| Formula | Space group | System | Functional | Result |
|---|---|---|---|---|
| Ge2 Mo1 Si4 Ti2 | C222 | (100) biaxial strain, ε = -0.75% | PBEsol | near-Fermi-level density of states (DOS, window half-width ≈ 0.2 eV) 0.293 states/eV per atom; elastic strain energy 2.157 meV/atom; average in-plane stress (tensile positive) -3.295 GPa |
| Nb1 Ni3 | P6_3/mmc | - | LAK | near-Fermi-level density of states (DOS, window half-width ≈ 0.2 eV) 0.533 states/eV per atom |
| AlInN2 | P21/m | - | rev-vdW-DF2 | near-Fermi-level density of states (DOS, window half-width ≈ 0.2 eV) 0.201 states/eV per atom |
| Pt1 Sn4 | Ccce | shear strain of +2.25% between the [010] and [001] directions | r2SCAN+D3(BJ) | near-Fermi-level density of states (DOS, window half-width ≈ 0.2 eV) 0.275 states/eV per atom; elastic strain energy 1.084 meV/atom; shearing stress (τ) 0.592 GPa |
| In4 V1 | Im-3m | - | LDA | near-Fermi-level density of states (DOS, window half-width ≈ 0.2 eV) 0.888 states/eV per atom; spin polarization near EF -9.65 %; maximum local spin moment 0.318 μB |
| Li2MoF6 (lithium hexafluoromolybdate(IV)) | P312 | (0001) biaxial strain, ε = -0.5% | rSCAN | near-Fermi-level density of states (DOS, window half-width ≈ 0.2 eV) 0.740 states/eV per atom; spin polarization near EF 100 %; maximum local spin moment 1.717 μB |
| Fe1 Nb6 Pd1 | Pm-3 | - | WC | near-Fermi-level density of states (DOS, window half-width ≈ 0.2 eV) 0.829 states/eV per atom |
| Ba1 Ga5 Ru2 | Immm | - | HSE06 | near-Fermi-level density of states (DOS, window half-width ≈ 0.2 eV) 0.356 states/eV per atom |